[r2SCAN] monoclinic In₂Pd₄SnSbBi₂ (Cm): average nearest-neighbor distance around Sn (CN = 9) = 3.075 Å, average nearest-neighbor distance around Sb (CN = 9) = 3.072 Å